{"formula": "diamond cubic Si", "sg": "Fd-3m", "case": "S on Si's site next to interstitial H, in its lowest form at each charge", "xc": "DFT-HSE06", "transition level above valence band (+1/0) [eV]": 1.10, "pressure coefficient of the transition level's height above the valence band (+1/0) [meV/GPa]": -6, "pressure coefficient of the transition level's depth below the conduction band (+1/0) [meV/GPa]": -11}
{"formula": "ordered Ga0.5Al0.5Sb", "sg": "P-4m2, No. 115", "case": "Rh_Ga, alloy with ordered site occupancies", "xc": "DFT-HSE06", "remark": "spin-orbit coupling matters here, and is left out; less sure for a partly filled d or f shell; a charge may not be stable", "transition level above valence band (-1/-2) [eV]": 1.03, "transition level below conduction band (-1/-2) [eV]": 0.06}
{"formula": "α-Al2O3", "sg": "R-3c", "case": "interstitial Mo, net spin 3 μB at charge +3 and 2 μB at charge +2", "xc": "HISS", "remark": "the same atoms are lower as another defect; this method missed its lab check", "transition level above valence band (+3/+2) [eV]": 3.58, "transition level below conduction band (+3/+2) [eV]": 5.87}
{"formula": "Ga3AlP4", "sg": "P-43m", "case": "Cu on Ga's site, an ordered alloy", "xc": "r2SCAN with HSE06 band edges + a polaron self-interaction correction", "remark": "less sure for a partly filled d or f shell; may be too deep; this method missed its lab check", "transition level above valence band (-1/-2) [eV]": 1.15, "transition level below conduction band (-1/-2) [eV]": 1.14}
{"formula": "freestanding 1T-HfS2 monolayer with one Co adatom", "xc": "r2SCAN+rVV10 + spin-orbit coupling", "remark": "a shallow level, mostly set by the cell's size; depends on the cell's size; such values missed their lab check", "transition level above valence band (+1/0) [eV]": 1.22, "transition level below conduction band (+1/0) [eV]": 0.34, "transition level relative to the vacuum level (+1/0) [eV]": -5.42}
{"formula": "α-gallium nitride", "case": "P_N-V_N pair, net magnetization 1 μB (q = +2), 0 μB (q = +1)", "xc": "DFT-HSE06", "remark": "one charge is never the lowest (negative U)", "transition level above valence band (+2/+1) [eV]": 0.39, "transition level below conduction band (+2/+1) [eV]": 2.82}
{"formula": "wurtzite BeO", "sg": "P63mc", "case": "Re on Be's site", "xc": "DFT-HSE06", "remark": "spin-orbit coupling matters here, and is left out; less sure for a partly filled d or f shell; an unsure finite-size correction; the host's gap may be too narrow", "transition level above valence band (-4/-5) [eV]": 8.75, "transition level below conduction band (-4/-5) [eV]": 0.81}
{"formula": "YAG (Y3Al5O12)", "sg": "Ia-3d", "case": "interstitial Ag", "xc": "DD-RSH-CAM", "remark": "a lower state may be missing; the guest may have taken a host atom's site; less sure for a partly filled d or f shell; the host's gap may be too wide; this method missed its lab check", "transition level above valence band (+1/-1) [eV]": 6.88, "transition level below conduction band (+1/-1) [eV]": 1.20}
{"formula": "Aurivillius-phase strontium bismuth tantalate", "sg": "Cmc21, No. 36", "case": "Cd_Ta", "xc": "DFT-HSE06", "remark": "a charge may not be stable; the host's gap is unsure", "transition level above valence band (+1/0) [eV]": 0.53, "transition level below conduction band (+1/0) [eV]": 3.23}
{"formula": "ordered Mg0.75Cd0.25Te", "sg": "P-43m, No. 215", "case": "Co_i, alloy with ordered site occupancies", "xc": "DFT-HSE06", "remark": "a lower state may be missing; spin-orbit coupling matters here, and is left out; less sure for a partly filled d or f shell; the host's gap may be too narrow; this method missed its lab check", "transition level above valence band (+2/+1) [eV]": 0.71, "transition level below conduction band (+2/+1) [eV]": 2.05, "transition level above valence band (+1/-1) [eV]": 2.52, "transition level below conduction band (+1/-1) [eV]": 0.24}
{"formula": "ordered Hf0.5Zr0.5O2", "sg": "P-1, No. 2", "case": "Fe_Zr, alloy with ordered site occupancies", "xc": "r2SCAN with HSE06 band edges", "remark": "less sure for a partly filled d or f shell; a charge may not be stable; the host's gap may be too narrow; this method missed its lab check", "transition level above valence band (+1/0) [eV]": 1.06, "transition level below conduction band (+1/0) [eV]": 4.32, "transition level above valence band (0/-1) [eV]": 1.21, "transition level below conduction band (0/-1) [eV]": 4.17}
{"formula": "zinc-blende indium phosphide", "case": "P_In, net magnetization 0 μB (q = +2), 1 μB (q = +1)", "xc": "DD-r2SCAN", "transition level above valence band (+2/+1) [eV]": 0.95, "transition level below conduction band (+2/+1) [eV]": 0.53}
{"formula": "α-quartz silica", "case": "As_Si-Mg_Si pair, lowest-energy configuration for each charge state", "xc": "DFT-HSE06", "remark": "not checked against measurements", "transition level above valence band (0/-1) [eV]": 2.17, "pressure coefficient of the transition level's height above the valence band (0/-1) [meV/GPa]": -55, "pressure coefficient of the transition level's depth below the conduction band (0/-1) [meV/GPa]": 160}
{"formula": "monoclinic HfO2", "sg": "P21/c", "case": "Si on Hf's site next to Si on Hf's site, in its lowest form at each charge", "xc": "DFT-r2SCAN", "remark": "not checked against measurements", "transition level above valence band (+1/0) [eV]": 0.25, "pressure coefficient of the transition level's height above the valence band (+1/0) [meV/GPa]": 4, "pressure coefficient of the transition level's depth below the conduction band (+1/0) [meV/GPa]": 2}
{"formula": "substitutional Cr on the W site of freestanding single-layer Janus WSSe (2H phase)", "xc": "r2SCAN+rVV10 + spin-orbit coupling", "remark": "such values missed their lab check", "transition level above valence band (-1/-2) [eV]": 2.33, "transition level below conduction band (-1/-2) [eV]": -0.76, "transition level relative to the vacuum level (-1/-2) [eV]": -3.09}
{"formula": "wurtzite aluminum nitride", "case": "Ge_Al-Zn_Al pair, lowest-energy configuration for each charge state", "xc": "DD-r2SCAN", "remark": "the pair may not be bound; not checked against measurements", "transition level above valence band (0/-2) [eV]": 5.82, "pressure coefficient of the transition level's height above the valence band (0/-2) [meV/GPa]": 29, "pressure coefficient of the transition level's depth below the conduction band (0/-2) [meV/GPa]": 14}